DFT results

3C-SiC (space group F-43m), interstitial N, in its lowest form at each charge
functional: HSE06
remark: the spin is unsure; not checked against measurements
formation energy relative to the unstrained crystal at -1.5% hydrostatic volume strain, charge +1, Fermi energy at the valence band edge: 228 meV
formation energy relative to the unstrained crystal at +1.5% hydrostatic volume strain, charge +1, Fermi energy at the valence band edge: -221 meV
change in defect formation energy at -2% biaxial strain in the (001) plane, most favorable orientation, charge state +1, Fermi level at the VBM: 142 meV
change in defect formation energy at +2% biaxial strain in the (001) plane, most favorable orientation, charge state +1, Fermi level at the VBM: -577 meV
formation enthalpy change of the defect in charge state +1 with uniaxial loading along [110] to -1% strain, preferred orientation, Fermi energy at the valence-band edge: 72 meV
formation enthalpy change of the defect in charge state +1 with uniaxial loading along [110] to +1% strain, preferred orientation, Fermi energy at the valence-band edge: -149 meV

ZnInGaO₄ (space group R3m), Ta_Ga
functional: DD-RSH-CAM + a hydrogenic model with r2SCAN's band mass
remark: spin-orbit coupling matters here, and is left out; less sure for a partly filled d or f shell; the host's gap may be too wide
(2+/+) CTL above the VBM: 4.36 eV
(2+/+) CTL below the CBM: 0.11 eV
(+/0) CTL above the VBM: 4.44 eV
(+/0) CTL below the CBM: 0.03 eV

Si(100)-(2×1), with one Cl on each dimer atom, one impact of a neutral 35 eV Ar atom, incident along the normal, aimed at a point 0.1 Å from the highest atom, which is Cl, on a line that passes 0.10 Å from Cl 1.9 Å above the top and 0.67 Å from Si at the top, slab at 0 K, depths below the host's highest atom, negative above it
functional: r2SCAN molecular dynamics
remark: one trajectory, not a mean
potential energy gained by the system at time 522.4 fs: 16.51 eV

amorphous In-Ga-Zn oxide (In:Ga:Zn = 3:1:2), O atom (bonded to 2 Ga and 1 Zn; 3.29 Å from the defect) at an O vacancy (charge 0; the missing O was bonded to 2 In and 1 Ga; nearest metals In at 1.7 Å, In at 2.3 Å, Ga at 2.4 Å, Ga at 3.1 Å and Zn at 3.5 Å)
functional: r²SCAN
remark: not checked against measurements; a learned potential made the glass; it may ionize in a larger cell; with the core hole its sign may differ
initial-state O 1s core-level binding energy shift relative to the O average in the defect-free film: 0.32 eV
initial-state contribution to the O 1s binding energy shift, referenced to the same atom with no defect present: 0.22 eV

GeH₄ on clean Ta(110), coverage 0.81 per nm², reacted: split into GeH (on Ta) and 3 × H (on Ta), 3 Ge-H bonds opened
functional: r2SCAN+rVV10
shortest Ge(adsorbate)-Ta(surface) bond length: 2.56 angstrom
shortest H(adsorbate)-Ta(surface) bond length: 1.98 angstrom

amorphous Al2O3 with 7.2 OH per nm², Mo(CO)6 adsorbed on a full inhibitor layer of 1-octanethiol (bound by OctSH + OH* → C8H17S* + H2O; 4.5 per nm²), 1.11 nm² cell
functional: transition-state theory on r2SCAN+rVV10
remark: not checked against measurements; one patch of a glass that a learned potential made; the slab has a lower form; with estimated vibrations
common logarithm of k_des in s⁻¹ for the molecularly adsorbed species leaving intact at 150 °C: 12.4

the reaction W(CO)2* → W(CO)* + CO* on Si-terminated tetragonal WSi2(112)
functional: harmonic transition-state theory on optB88-vdW//rev-vdW-DF2
remark: the same calculation in rev-vdW-DF2 missed its lab check on barriers
log10 of the forward rate constant in s⁻¹ at 200 °C: -2.5
log10 of the forward rate constant in s⁻¹ at 300 °C: 0.0
log10 of the forward rate constant in s⁻¹ at 400 °C: 1.8
log10 of the reverse rate constant in s⁻¹ at 300 °C, per site at unit coverages: 11.9

the aqueous cleavage of the Hf-O bond of Hf(OH)3-OHf(OH)3 (a cluster model of HfO2) by H2PO4⁻, 3 further explicit waters, etchant at 1 mol/L, a path on which the metal first binds the new group
functional: LC-ωPBE-D3(BJ)/SMD//B3LYP-D4
remark: this method missed its lab check; includes the metal's uptake of water; the metal may hold too few waters; forms with a further bridge, which can be much lower, were left out
G_rel of the reactant complex (RC) at 25 °C, with the infinitely separated reactants set to zero: -59.5 kJ/mol
relative Gibbs energy of intermediate 1 (bond intact, new group other than H2O on the metal center, 25 °C, separated reactants = 0): -79.0 kJ/mol
G(INT2) − G(separated reactants) at 25 °C (bond intact, new non-aqua ligand on the metal): -129.7 kJ/mol
Gibbs energy ΔG of transition state 3 (involving 2 hydrogen transfers) at 25 °C referenced to the reactants at infinite separation: -79.8 kJ/mol
relative Gibbs energy of IM3 (bond unbroken, new non-aqua ligand on the metal center, separated reactants = 0, 25 °C): -116.0 kJ/mol
ΔG(TS4) vs. separated reactants (Hf–O cleavage, 25 °C): -58.9 kJ/mol

Zr₅Pb₃Te (space group P6₃/mcm), r²SCAN geometry
functional: HSE06
vF (Fermi-surface average): 4.52 ×10⁵ m/s

vapor-phase ligand metathesis of Zn(C₂H₅)₂ with AlH₃ giving ZnH(C₂H₅) and AlH₂(C₂H₅)
functional: collision-limit rate theory on PW6B95-D3(BJ)//ωB97X-D3(BJ)
remark: not checked against measurements; no saddle was found, and the real rate may be far lower
log10 of the upper-bound bimolecular rate constant in cm³/(molecule·s) at 100 °C (high-pressure limit): -9.3
log10 of the upper-bound bimolecular rate constant in cm³/(molecule·s) at 200 °C (high-pressure limit): -9.3
log10 of the upper-bound bimolecular rate constant in cm³/(molecule·s) at 300 °C (high-pressure limit): -9.3
log10 of the upper-bound bimolecular rate constant in cm³/(molecule·s) at 400 °C (high-pressure limit): -9.2

bare W(100), one impact of a neutral 15 eV He atom, incident along the normal, on a line that passes 1.36 Å from W at the top and 1.23 Å from W 1.5 Å below the top, slab at 0 K
functional: r2SCAN molecular dynamics
remark: not checked against measurements; one trajectory, not a mean
no. of slab bonds still broken at the end: 0.00

Si₃₆N₂₂C₂₈H₅₄ model of a-SiCN:H at 39 at% H, reaction Si-H + H2S → Si-SH + H2 of one molecule with one Si-H bond, single typical site, bond length 1.5 Å, target Si coordination: 1 H, 1 N, 2 C, leaving H coordination: 1 Si
functional: PBE0-D3(BJ) on r2SCAN+rVV10 geometries
remark: the glass is a bond-switching model
calculated HOMO–LUMO gap at Γ of the initial molecule-free cell: 5.49 eV
calculated zone-centre energy gap of the cell before the neighbouring molecule reacts: 5.61 eV
calculated zone-center band gap of the transition-state supercell: 4.87 eV
calculated HOMO–LUMO gap of the product cell at Γ: 5.54 eV

a-Si₃N₄ slab terminated by NH₂ (4.3 nm⁻²) and NH (4.3 nm⁻²), reaction [C4H7O]H* + RuO4 → [C4H7O]ORuO2(OH)* at a full inhibitor layer of butanal (bound by butanal → C4H8O*; 0.9 per nm²), in-plane cell area 1.16 nm²
functional: rev-vdW-DF2//r2SCAN+rVV10
remark: not checked against measurements; its edge-sharing tetrahedra may be unusually reactive; one patch of a glass that a learned potential made; the slab has a lower form
apparent activation energy relative to the separated reactants: -0.09 eV
barrier height measured from the adsorbed state: 0.53 eV
ΔE_rxn (separated reactants → adsorbed products): -1.70 eV

a free-standing (001) film of 4 cation layers cut from tetragonal (P42/nmc) Hf0.5Zr0.5O2, indexed on a 3.6 × 3.6 × 5.2 Å cell, Hf and Zr in alternate planes, with 2 H2O taken up on each face per 26 Å² cell
functional: r2SCAN+rVV10
remark: not checked against measurements; it may have no barrier to the lower form; sensitive to the arrangement of H; only metastable
avg. bond length of H₂O bound to 2 cations (lower-E_vac face): 2.38 angstrom
atoms-in-molecules (AIM) charge averaged over H₂O species bonded to 2 cations on the face with the lower-lying vacuum level: 0.00 e

ionizing electron–HCNH collision producing NH + CH⁺ + 2e in the gas phase, parent molecule: iminomethyl radical
functional: CCSD(T)//ωB97X-D3(BJ)
remark: not checked against measurements
thermochemical onset at 0 K: 17.48 eV

wz-ZnO with a cation-site Mg concentration of 16.7%, (0001) film, equibiaxial strain -1%, one SQS realization, cell contents Zn₄₀Mg₈O₄₈
functional: r2SCAN+rVV10
mean Bader charge on Zn atoms: 1.28 e
mean Bader charge on Mg atoms: 1.73 e
mean Bader charge on O atoms: -1.36 e

single H₂O molecule on a pristine freestanding hexagonal SiO₂ bilayer
functional: HSE06-D3(BJ) on r2SCAN+rVV10 geometries
remark: r2SCAN+rVV10 missed its lab check on the few such cases measured
E(physisorbed system) − E(clean surface) − E(free adsorbate): -0.148 eV
ΔE (in-pore well, vs. free gas): -0.21 eV

gaseous TaO(NH2)2, name: diamidooxotantalum
functional: ωB97X-D3(BJ)
internuclear separation R(Ta–O): 1.720 angstrom
Ta–N distance (center to ligand): 1.995 angstrom
nitrogen–tantalum–nitrogen angle: 130 °
∠N–Ta–O: 115 °

one Bi atom on free-standing monolayer h-BN with a four-atom hole (one B and its three neighbours), where it lands
functional: r2SCAN+rVV10
Bader charge of Bi: 0.09 e
Hirshfeld-partitioned spin magnetization on Bi: 0.77 Bohr magnetons
net spin moment: 1 Bohr magnetons
d_min(Bi–B): 2.33 angstrom

adsorbate-free Ru(0001), Cl atom (in Cl3W; bonded to W) of the adsorbed product of the step WCl4* → WCl3* + Cl* (earlier: WCl5 dissociates at its bond to Cl), adsorption density 0.99 nm⁻²
functional: r2SCAN ΔSCF on r2SCAN+rVV10 geometries
remark: not checked against measurements; the product may have lower forms
ΔBE(Cl 2p3/2) vs. Cl bonded to H in HCl(g) (adsorbate-free surface work function Φ added): -4.45 eV
ΔBE_initial(Cl 2p3/2) vs. Cl bonded to H in HCl(g), with Φ of the adsorbate-free surface added: -0.51 eV
electronic relaxation part of the work-function-corrected chlorine 2p3/2 XPS shift vs. Cl attached to H in HCl vapour (Φ of the adsorbate-free surface added): -3.94 eV

Sn at the coincidence interface of Cu(111) with C-terminated 3C-SiC(-1-1-1), one solute atom per 0.72 nm², matched at 13:9 surface cells, rotated by 13.9°, SiC strained by -1.4% and -1.4%
functional: r²SCAN
remark: this method missed its lab check; an idealized interface, with no sites tried inside the SiC
change in Griffith work of interfacial separation per solute atom (Rice-Wang, negative if embrittling), solute on the copper fracture surface: -1.21 eV
ΔW_sep (solute on the Cu fracture surface): -0.27 J m-2

adsorbate-free monoclinic HfO₂(-111), band of the symmetric Si-C stretch of CH3 bonded to Si (one mode per cell) at the reacting site after the step SiMe3(NMe2) → SiMe3* + NMe2*, 1.3 nm² per periodic cell
functional: GGA-PBEsol
remark: the product may have lower forms
mean bond distance of the stretching bonds: 1.871 angstrom

GaN (space group P6₃mc), 1/3[1-100](0001) slip, glide-set plane, 2% in-plane biaxial compression
functional: r²SCAN
remark: not checked against measurements
unstable stacking fault energy γ_usf with relaxation only normal to the slip plane: 2118 mJ/m²
normalized displacement at the GSFE curve maximum, with atoms relaxed only normal to the fault plane: 0.5
maximum restoring stress, relaxation along the plane normal only: 37.72 GPa
generalised stacking fault energy at complete slip, with relaxation restricted to the normal direction: 46.0 mJ/m²

isolated neutral Si–Fe atom pair, zero of energy at infinitely separated atoms, lowest electronic state obtained
functional: scalar-relativistic PBE0
remark: not checked against measurements
interaction energy ΔE_int at 0.5 Å: 736.5 eV
interaction energy ΔE_int at 0.6 Å: 427.0 eV
interaction energy ΔE_int at 0.7 Å: 260.2 eV
interaction energy ΔE_int at 0.8 Å: 155.7 eV
interaction energy ΔE_int at 0.9 Å: 92.34 eV
interaction energy ΔE_int at 1 Å: 55.62 eV